DFT results

crystal & theory & work of separation [J m⁻²] & minimum interfacial distance [Å] & interfacial dipole [eV] \\
\hline
hexagonal MoTe$_2$ (0001) deposited on orthorhombic LaYO$_3$ (110) & r²SCAN+rVV10 & 0.340 & 3.36 & 0.729 \\